Computed values

* N on O's site near the interface of SiO2 on the polar faces of 4H-SiC, 0.9 Å into the amorphous SiO2 from interface 1, the Si face, (0001), of 4H-SiC against SiO2, at a site bonded to 2 Si: HISS (remark: one site in one model; its rebonding leaves an atom further out short of a bond; the same calculation in HSE06 missed its lab check) +1/0 trap level above the valence band edge of 4H-SiC 0.15 eV